DFT results

At the DFT (PBE) level, WC-type rhenium monocarbide shows a ħω_p (minimum over directions) of 6.93 eV, a maximum directional plasma frequency ωp,max of 7.69 eV, an rms Fermi velocity of 7.09 10⁵ m/s, an electron mean free path–resistivity product λρ_0 of 7.3 10⁻¹⁶ Ω m², a best-axis resistivity scaling figure of merit ρ0 × λ of 5.9 10⁻¹⁶ Ω m² and a ρ0λ along the worst transport axis of 8.3 10⁻¹⁶ Ω m².

At the DFT (PBE) level, hexagonal ReSc3Y3Te2 in P-62m shows a ħω_p (minimum over directions) of 1.71 eV, a maximum directional plasma frequency ωp,max of 1.92 eV, an rms Fermi velocity of 1.93 10⁵ m/s, an electron mean free path–resistivity product λρ_0 of 34.0 10⁻¹⁶ Ω m², a best-axis resistivity scaling figure of merit ρ0 × λ of 27.6 10⁻¹⁶ Ω m² and a ρ0λ along the worst transport axis of 38.4 10⁻¹⁶ Ω m².

At the DFT (PBE) level, monoclinic Ru2Y5 in C2/c shows a ħω_p (minimum over directions) of 1.54 eV, a maximum directional plasma frequency ωp,max of 1.91 eV, an rms Fermi velocity of 1.94 10⁵ m/s, an electron mean free path–resistivity product λρ_0 of 33.2 10⁻¹⁶ Ω m², a best-axis resistivity scaling figure of merit ρ0 × λ of 29.2 10⁻¹⁶ Ω m² and a ρ0λ along the worst transport axis of 42.4 10⁻¹⁶ Ω m².

According to DFT (PBE), tetragonal Be2Pd2Ni in I4/mmm has a ħω_p (minimum over directions) of 5.36 eV, a maximum directional plasma frequency ωp,max of 6.08 eV, an rms Fermi velocity of 6.58 10⁵ m/s, an electron mean free path–resistivity product λρ_0 of 10.4 10⁻¹⁶ Ω m², a best-axis resistivity scaling figure of merit ρ0 × λ of 10.0 10⁻¹⁶ Ω m² and a ρ0λ along the worst transport axis of 11.3 10⁻¹⁶ Ω m².

According to DFT (PBEsol), cubic Pt3La4 in I-43d has a ħω_p (minimum over directions) of 2.00 eV, a maximum directional plasma frequency ωp,max of 2.00 eV, an rms Fermi velocity of 1.92 10⁵ m/s, an electron mean free path–resistivity product λρ_0 of 26.4 10⁻¹⁶ Ω m², a best-axis resistivity scaling figure of merit ρ0 × λ of 26.4 10⁻¹⁶ Ω m² and a ρ0λ along the worst transport axis of 26.4 10⁻¹⁶ Ω m².